Crystal  System  Functional  Remark  Result
amorphous Si3N4 with 4.3 NH2 and 4.3 NH per 100 Å² of surface  reaction N-[C6H12BO2]* + HfCl4 → N-HfCl3* + [C6H12BO2]Cl at a full inhibitor layer of pinacolborane (bound by HBpin + H* → BC6H12O2* + H2; 1.7 per nm²), less one molecule per cell,, 1.16 nm² supercell, gas pressure 10 Pa  transition-state theory on ωB97M-V//r2SCAN+rVV10  not checked against measurements; its edge-sharing tetrahedra may be unusually reactive; one patch of a glass that a learned potential made; the slab has a lower form; with estimated vibrations  lg(r_net / s⁻¹) per site, competing pathways excluded, T = 150 °C -14.3; lg(r_net / s⁻¹) per site, competing pathways excluded, T = 250 °C -9.0; lg(r_net / s⁻¹) per site, competing pathways excluded, T = 350 °C -5.5
amorphous HfO2 with 6.7 OH per nm²  reaction [C5H7O2]* + HfCpCl3 → Cl* + [C5H7O2]Hf(C5H5)Cl2* (HfCpCl3 = trichloro(cyclopentadienyl)hafnium) at a full inhibitor layer of acetylacetone (enol) (bound by Hacac + OH* → C5H7O2* + H2O; 3.3 per nm²), 1.19 nm² cell  rev-vdW-DF2//r2SCAN+rVV10  not checked against measurements; in the adsorbed product the ligand only bridges to the surface; one patch of a glass that a learned potential made  reaction energy before product desorption, relative to the separated reactants -0.05 eV
bare Cu(111)  reaction Mo(C6H6)2 → Mo(C6H6)* + C6H6*, 0.88 nm² cell  rev-vdW-DF2//r2SCAN+rVV10  r2SCAN+rVV10 missed its lab check on barriers; a lower path may exist; crowded by its periodic images  surface reaction barrier starting from the adsorbed state 1.83 eV
amorphous SiO2 with 4.1 OH per nm²  dicarbonyl(cyclopentadienyl)cobalt adsorbed on a full inhibitor layer of bis(dimethylamino)dimethylsilane (bound by SiMe2(NMe2)2 + H* → SiC4H12N* + C2H7N; 2.1 per nm²), 1.45 nm² cell  optB88-vdW//r2SCAN+rVV10  not checked against measurements; one patch of a glass that a learned potential made; the slab has a lower form  E_ads of the molecule (negative = bound) -0.85 eV
bare Ru(0001)  reaction Ru(tmm)(CO)3 → Ru(tmm)(CO)2* + CO* (Ru(tmm)(CO)3 = tricarbonyl(trimethylenemethane)ruthenium) at a full inhibitor layer of 1,3-diisopropylimidazol-2-ylidene (bound by IiPr → C9H15N2* + ½ H2; 1.9 per nm²), less one molecule per cell,, 1.57 nm² cell, gas at 10 Pa  transition-state theory on optB88-vdW//r2SCAN+rVV10  not checked against measurements; a higher saddle may lie on the way; the product can fall back, so it assumes a further step that takes 1 s; with estimated vibrations  lg(r_net / s⁻¹) per site, competing pathways excluded, T = 150 °C 3.7; lg(r_net / s⁻¹) per site, competing pathways excluded, T = 250 °C 3.1; lg(r_net / s⁻¹) per site, competing pathways excluded, T = 350 °C 2.6
hydroxylated rutile SnO2(110) surface, terminal OH density 4.7 nm⁻² and bridging OH density 4.7 nm⁻²  reaction O-[C3H9Si]* + Ru(EtCp)2 → O-Ru(EtCp)* + [C3H9Si]EtCp (Ru(EtCp)2 = bis(ethylcyclopentadienyl)ruthenium) at a full inhibitor layer of (dimethylamino)trimethylsilane (bound by SiMe3(NMe2) + H* → SiC3H9* + C2H7N; 2.3 per nm²), less one molecule per cell,, cell footprint 1.29 nm²  rev-vdW-DF2//r2SCAN+rVV10  not checked against measurements; a product has no bond to the surface, and might desorb; may be too low, as electrons probably enter the slab's coarsely sampled conduction band; other bonds change too; sensitive to the slab's thickness  E(separated products) − E(separated reactants) 3.86 eV
silicon (100)-(2×1) surface in which every dimer carries one NH2 group and one hydrogen atom (NH2 always on the same side of the row)  reaction Si-H* + MoOCl4 → Si-MoOCl3* + HCl, cell footprint 1.18 nm²  rev-vdW-DF2//r2SCAN+rVV10  not checked against measurements  reaction energy before product desorption, relative to the separated reactants -0.57 eV; E(separated products) − E(separated reactants) -0.49 eV; desorption energy of the gaseous by-product 0.08 eV
bare TiN(100)  bis(N,N'-diisopropylacetamidinato)manganese adsorbed on a full inhibitor layer of aniline (bound by aniline → C6H6N* + ½ H2; 4.5 per nm²), less one molecule per cell,, 1.78 nm² cell, gas at 10 Pa  transition-state theory on optB88-vdW//r2SCAN+rVV10  not checked against measurements; with estimated vibrations  log10 θeq of the intact molecule at 250 °C, neglecting reactions -6.3